DFT results

At the DFT (r2SCAN) level, Ca2Co4Si2GeSb [Amm2] shows a ρ of 5.817 g cm⁻³, a mean nearest-neighbour distance of 2.436 Å, a lattice parameter a of 5.581 Å, a length of lattice vector b of 5.573 Å, a c-axis lattice parameter of 10.40 Å and an average distance d_avg from Ge to the 4 nearest atoms of 2.343 Å.
At the DFT (r2SCAN) level, Pb3Ge2Se2Te3 [R3m, rhombohedral] shows a ρ of 7.211 g cm⁻³, a mean nearest-neighbour distance of 2.949 Å, a lattice parameter a of 4.333 Å and an average Ge-site bond length (6 nearest neighbors) of 3.024 Å.
At the DFT (r2SCAN) level, ordered CdS0.2Se0.8 [R3m, rhombohedral] shows a ρ of 5.373 g cm⁻³, a mean nearest-neighbour distance of 2.620 Å, a lattice parameter a of 4.300 Å, a c-axis lattice parameter of 52.70 Å and an average Cd-site bond length (4 nearest neighbors) of 2.634 Å.
According to DFT (r2SCAN), MgRh2In [Fm-3m, cubic] has a ρ of 9.195 g cm⁻³, a mean nearest-neighbour distance of 2.725 Å, a lattice parameter a of 6.293 Å and an average Rh-site bond length (8 nearest neighbors) of 2.725 Å.
According to DFT (r2SCAN), Al3GaGeO8 [Cm] has a ρ of 4.409 g cm⁻³, a mean nearest-neighbour distance of 1.798 Å, a lattice parameter a of 11.89 Å, a length of lattice vector b of 2.938 Å, a c-axis lattice parameter of 9.207 Å and a cell angle beta (conventional cell) of 124.7 °.
According to DFT (r2SCAN), Hf3As4 [I-43d, cubic] has a ρ of 10.40 g cm⁻³, a mean nearest-neighbour distance of 2.751 Å, a lattice parameter a of 8.109 Å and an average As-site bond length (9 nearest neighbors) of 2.896 Å.
At the DFT (r2SCAN) level, SrN3Br [P2_1/m, monoclinic] shows a ρ of 3.809 g cm⁻³, a mean nearest-neighbour distance of 1.885 Å, a lattice parameter a of 5.516 Å, a length of lattice vector b of 4.333 Å, a c-axis lattice parameter of 7.785 Å and a cell angle beta (conventional cell) of 100.9 °.
At the hybrid DFT (HSE06) level, Be2ZnHgS4 [P-42m, tetragonal] shows a ρ of 4.698 g cm⁻³, a mean nearest-neighbour distance of 2.221 Å, a lattice parameter a of 5.193 Å, a c-axis lattice parameter of 5.403 Å and an average Be-site bond length (4 nearest neighbors) of 2.154 Å.
According to DFT (r2SCAN), NbRh2Al [Fm-3m, cubic] has a ρ of 9.068 g cm⁻³, a mean nearest-neighbour distance of 2.686 Å, a lattice parameter a of 6.202 Å and an average Rh-site bond length (8 nearest neighbors) of 2.686 Å.
According to DFT (r2SCAN), Y2PdCdAl4 [Amm2, orthorhombic] has a ρ of 5.311 g cm⁻³, a mean nearest-neighbour distance of 2.719 Å, a lattice parameter a of 6.817 Å, a length of lattice vector b of 4.467 Å, a c-axis lattice parameter of 10.36 Å and an average Cd-site bond length (9 nearest neighbors) of 2.865 Å.
According to DFT (r2SCAN), Al2CTe [P-4m2, tetragonal] has a ρ of 4.281 g cm⁻³, a mean nearest-neighbour distance of 2.187 Å, a lattice parameter a of 3.641 Å, a c-axis lattice parameter of 5.664 Å and an average Te-site bond length (4 nearest neighbors) of 2.653 Å.
At the DFT (r2SCAN) level, MgHgZn2Se4 [P3m1] shows a ρ of 5.521 g cm⁻³, a mean nearest-neighbour distance of 2.500 Å, a lattice parameter a of 4.132 Å, a c-axis lattice parameter of 13.66 Å and an average Se-site bond length (4 nearest neighbors) of 2.543 Å.
According to r²SCAN+D3(BJ), HfSn2Te6 [P-3m1] has a ρ of 6.765 g cm⁻³, a mean nearest-neighbour distance of 2.925 Å, a lattice parameter a of 4.063 Å, a c-axis lattice parameter of 20.29 Å and an average Te-site bond length (3 nearest neighbors) of 2.925 Å.
According to DFT (r2SCAN), Y2Si [I4/mcm] has a ρ of 4.425 g cm⁻³, a mean nearest-neighbour distance of 3.040 Å, a lattice parameter a of 7.094 Å, a c-axis lattice parameter of 6.142 Å and an average Si-site bond length (10 nearest neighbors) of 3.046 Å.
At the DFT (r2SCAN) level, CsCuAlF6 [C2, monoclinic] shows a ρ of 3.707 g cm⁻³, a mean nearest-neighbour distance of 1.954 Å, a lattice parameter a of 5.324 Å, a length of lattice vector b of 8.723 Å, a c-axis lattice parameter of 6.513 Å and a cell angle beta (conventional cell) of 91.60 °.
At the DFT (r2SCAN) level, MoGa2Al [I4/mmm, tetragonal] shows a ρ of 7.369 g cm⁻³, a mean nearest-neighbour distance of 2.646 Å, a lattice parameter a of 3.742 Å, a c-axis lattice parameter of 8.447 Å and an average Mo-site bond length (12 nearest neighbors) of 2.763 Å.
According to r²SCAN+D3(BJ), Sn2TiS2Se4 [P3m1, trigonal] has a ρ of 5.138 g cm⁻³, a mean nearest-neighbour distance of 2.600 Å, a lattice parameter a of 3.694 Å, a c-axis lattice parameter of 18.19 Å and an average Ti-site bond length (6 nearest neighbors) of 2.536 Å.
According to HSE06+D3, SrOCl [C2/m] has a ρ of 3.671 g cm⁻³, a mean nearest-neighbour distance of 2.284 Å, a lattice parameter a of 6.567 Å, a length of lattice vector b of 5.011 Å, a c-axis lattice parameter of 7.662 Å and a cell angle beta (conventional cell) of 93.68 °.
According to hybrid DFT (HSE06), SrH2PbO2BrCl [Cm, monoclinic] has a ρ of 4.791 g cm⁻³, a mean nearest-neighbour distance of 1.780 Å, a lattice parameter a of 11.56 Å, a length of lattice vector b of 4.039 Å, a c-axis lattice parameter of 7.331 Å and a cell angle beta (conventional cell) of 116.0 °.
According to DFT (r2SCAN), Sr2Ga3Ge [Pmm2] has a ρ of 5.021 g cm⁻³, a mean nearest-neighbour distance of 2.777 Å, a lattice parameter a of 4.295 Å, a length of lattice vector b of 4.748 Å, a c-axis lattice parameter of 7.412 Å and an average Ga-site bond length (3 nearest neighbors) of 2.467 Å.
According to DFT (r2SCAN), ordered In0.5Ga0.5P [P-4m2, tetragonal] ((4+4) SL) has a ρ of 4.467 g cm⁻³, a mean nearest-neighbour distance of 2.451 Å, a lattice parameter a of 4.004 Å, a c-axis lattice parameter of 22.86 Å, an average distance d_avg from In to the 4 nearest atoms of 2.528 Å and an average distance d_avg from Ga to the 4 nearest atoms of 2.395 Å.
At the DFT (r2SCAN) level, K4Ba4As3P [P-43m, cubic] shows a ρ of 3.413 g cm⁻³, a mean nearest-neighbour distance of 3.343 Å, a lattice parameter a of 7.763 Å, an average distance d_avg from P to the 8 nearest atoms of 3.338 Å and an average distance d_avg from As to the 8 nearest atoms of 3.369 Å.
According to hybrid DFT (HSE06), Ba2TlTaO6 [Fm-3m, cubic] (-0.8% strain applied along the [001] axis) has a ρ of 8.474 g cm⁻³, a mean nearest-neighbour distance of 2.197 Å, a smallest first-neighbour distance of oxygen of 1.973 Å, a largest O–ligand distance in the first coordination shell of 2.234 Å and a strain averaged over the two transverse directions of 0.255 %.
At the DFT-PBEsol level, TeSe5 [C2, monoclinic] shows a ρ of 5.699 g cm⁻³, a mean nearest-neighbour distance of 2.487 Å, a lattice parameter a of 12.64 Å, a length of lattice vector b of 4.068 Å, a c-axis lattice parameter of 7.109 Å and a cell angle beta (conventional cell) of 123.6 °.